Computed values

distorted cubic TaN(100) without adsorbates, surface Ta atom (bonded to 5 N, and to Cl of the adsorbate; level with the adsorbate-free surface's top heavy atom) beside reacted Cl2 (split into 2 × Cl (on Ta)), coverage 0.65 per nm² by PBEsol ΔSCF on r2SCAN+rVV10 geometries (remark: its lab check passed, but had no case like this; the thin slab distorts; the surface is metastable, as it has a lower form; the slab is probably too thin, so it may be 0.4 eV off; other products may be lower) -> core-level Ta 4f7/2 binding-energy shift (relative to the substrate's own line) 0.13 eV